Calculated properties

α-cristobalite SiO2(101) with 4.9 single silanols per nm², reaction O-Si(OEt)3* + NH2 → O-Si(OEt)2(OCHMe)* + NH3 (hydrogen abstraction by a radical; following O-H* + Si(OEt)4 → O-Si(OEt)3* + EtOH; the grafted Si is bonded to one O of the surface), 1.63 nm² cell by HSE06-D3(BJ)//r2SCAN+rVV10 with a ωB97M-V cluster correction (remark: not checked against measurements; no other adsorption site was searched) → adsorption energy prior to reaction (negative values indicate binding) -0.14 eV
β-Si$_3$N$_4$(0001) with surface Si-H and NH densities of 6.0 and 6.0 nm⁻², etch step (*N)2(*NH)SiH + HF(g) → (*N)(*NH)SiHF + *NH (HF breaking the Si-N back bond (to *N)), supercell cross-section 1.50 nm² by r2SCAN+rVV10 (remark: not checked against measurements) → pre-reaction adsorption energy (negative = favorable) -0.52 eV, energy change on forming the product from the separated reactants -0.09 eV, E(product) − E(separated reactants) at the best site found -0.52 eV
Ge(111), with one H on each top Ge atom, etch step (*Ge)SiH2F + HCl(g) → *GeH + SiH2ClF(g) (HCl breaking the last Si-Ge back bond), 1.25 nm² cell by HSE06-D3(BJ)//r2SCAN+rVV10 with a CCSD(T) cluster correction (remark: not checked against measurements) → pre-reaction adsorption energy (negative = favorable) -0.23 eV, relative energy of the separated products (separated reactants = 0) -0.62 eV, final-state energy relative to the separated reactants (products still adsorbed) -0.85 eV, desorption energy of the gas-phase product 0.22 eV